RPBE//rev-vdW-DF2 run on OH* on Rh(211), 1.07 nm² cell finished: E_form per adsorbate (mean, 0.9 nm⁻², reference states H2O(g), H2(g)) = -0.20 eV, E_form per adsorbate (mean, 3.7 nm⁻², reference states H2O(g), H2(g)) = -0.05 eV, E_form per adsorbate (mean, 5.6 nm⁻², reference states H2O(g), H2(g)) = 0.09 eV, E_form per adsorbate (mean, 7.5 nm⁻², reference states H2O(g), H2(g)) = 0.17 eV, E_form per adsorbate (mean, 11.2 nm⁻², reference states H2O(g), H2(g)) = 0.28 eV, E_form per adsorbate (mean, 15.0 nm⁻², reference states H2O(g), H2(g)) = 0.51 eV
rev-vdW-DF2 run on an adlayer of Cp on Si-terminated NbSi2(10-12), 1.53 nm² cell (remark: not checked against measurements; the surface itself rearranges) finished: E_form per adsorbate (mean, 5.2 nm⁻², reference states CH4(g), H2(g)) = 5.89 eV, E_form per adsorbate (mean, 5.9 nm⁻², reference states CH4(g), H2(g)) = 6.09 eV
optB88-vdW//rev-vdW-DF2 run on an adlayer of SiH3 on Co/Si-terminated CoSi2(110), 1.21 nm² cell (remark: not checked against measurements) finished: E_form per adsorbate (mean, 6.6 nm⁻², reference states SiH4(g), H2(g)) = -0.66 eV, E_form per adsorbate (mean, 7.4 nm⁻², reference states SiH4(g), H2(g)) = -0.49 eV, E_form per adsorbate (mean, 8.2 nm⁻², reference states SiH4(g), H2(g)) = -0.31 eV, E_form per adsorbate (mean, 9.9 nm⁻², reference states SiH4(g), H2(g)) = 0.05 eV
rev-vdW-DF2 run on adsorbed layer of F atoms on Mo(111), 1.2 nm² cell (remark: the surface itself rearranges; at best metastable in rev-vdW-DF2; may be far too high, as forms that rebuild the surface were set aside) finished: E_f per adsorbate at 21.6 nm⁻² (average, referenced to F2(g)) = -3.32 eV
optB88-vdW//rev-vdW-DF2 run on C2H5* on Ru(0001), 1.02 nm² cell finished: E_form per adsorbate (mean, 7.9 nm⁻², reference states CH4(g), H2(g)) = 1.21 eV, E_form per adsorbate (mean, 8.8 nm⁻², reference states CH4(g), H2(g)) = 1.45 eV
optB88-vdW//rev-vdW-DF2 run on an adlayer of atomic H on Mo/Si-terminated tetragonal MoSi2(110), 1.25 nm² cell (remark: not checked against measurements) finished: E_f per adsorbate at 0.8 nm⁻² (average, referenced to H2(g)) = -0.22 eV, E_f per adsorbate at 2.4 nm⁻² (average, referenced to H2(g)) = -0.21 eV, E_f per adsorbate at 5.6 nm⁻² (average, referenced to H2(g)) = -0.23 eV, E_f per adsorbate at 8.0 nm⁻² (average, referenced to H2(g)) = -0.24 eV, E_f per adsorbate at 11.2 nm⁻² (average, referenced to H2(g)) = -0.22 eV, E_f per adsorbate at 13.6 nm⁻² (average, referenced to H2(g)) = -0.19 eV
rev-vdW-DF2 run on CHC adlayer/HfSi(210) (Si-terminated, b < c < a), 1.07 nm² cell (remark: not checked against measurements) finished: E_form per adsorbate (mean, 6.5 nm⁻², reference states CH4(g), H2(g)) = 3.16 eV, E_form per adsorbate (mean, 7.5 nm⁻², reference states CH4(g), H2(g)) = 3.22 eV, E_form per adsorbate (mean, 8.4 nm⁻², reference states CH4(g), H2(g)) = 3.43 eV
optB88-vdW//rev-vdW-DF2 run on adsorbed layer of O atoms on W(110), 1.14 nm² cell (remark: the surface itself rearranges; at best metastable in rev-vdW-DF2) finished: E_f per adsorbate at 19.3 nm⁻² (average, referenced to O2(g)) = -3.37 eV